Computed values

VTmO3 (Pnma)
functional: r2SCAN
maximum magnon velocity v_max: 13 km/s

BaMnSe3 (C2/c)
functional: r2SCAN
maximum magnon velocity v_max: 14 km/s

FeNb2Se4 (C2/m)
functional: r2SCAN
remark: With all its spins parallel, the crystal lies 68 meV per spin above this order in r2SCAN, which is far more than in the model. So its spins don't follow the model, and none of these values can be relied on
maximum magnon velocity v_max: 12 km/s

Ti6Mn2Sr7BaO24 (Amm2)
functional: r2SCAN
maximum magnon velocity v_max: 14 km/s